Calculated properties

* Al6Sb5As [Pm]: HSE06 theoretical smallest direct gap 1.440 eV
* Pb4NF4Cl [Cm]: rVV10 theoretical smallest direct gap 1.950 eV